{"formula": "HfZrSi₂O₈", "sg": "Pm", "xc": "DFT-PBE", "theoretical density [g/cc]": 5.679, "mean NN distance [angstrom]": 1.747, "unit-cell parameter a [angstrom]": 5.432, "b [angstrom]": 3.628, "unit-cell parameter c [angstrom]": 6.885, "β (conventional cell) [deg]": 102.1}
{"formula": "PdZr₃Ni₂Si₃", "sg": "P3m1", "xc": "DFT-PBE", "theoretical density [g/cc]": 6.079, "mean NN distance [angstrom]": 2.495, "unit-cell parameter a [angstrom]": 3.919, "unit-cell parameter c [angstrom]": 11.95, "average distance from the Pd site to its 8 nearest neighbors [angstrom]": 2.882}
{"formula": "cesium cadmium chloride (CsCdCl₃)", "sg": "R3̄m", "expt.": "CsCdCl3 (P63/mmc): density = 3.96 g/cm³ (single crystal, measured density)", "xc": "DFT-PBEsol", "theoretical density [g/cc]": 3.975, "mean NN distance [angstrom]": 2.821, "unit-cell parameter a [angstrom]": 7.338, "unit-cell parameter c [angstrom]": 28.36, "average distance from the Cd site to its 6 nearest neighbors [angstrom]": 2.615}
{"formula": "MnVP₂", "sg": "P3̄m1", "xc": "DFT-PBEsol", "theoretical density [g/cc]": 5.612, "mean NN distance [angstrom]": 2.307, "unit-cell parameter a [angstrom]": 3.118, "unit-cell parameter c [angstrom]": 5.897, "average distance from the P site to its 6 nearest neighbors [angstrom]": 2.328}